compound & space group & system & method & shortest Ni–Si bond length at peak stress among bonds present in the unstrained crystal [Å] & longest Ni-Si distance at maximum stress among pairs that are neighbours in the undeformed lattice [Å] \\
\hline
NiSi & Pnma & MnP-type structure, axes b < a < c, in biaxial tension in (001), equal strains in the plane, free along its normal & r²SCAN & 2.32 & 2.64 \\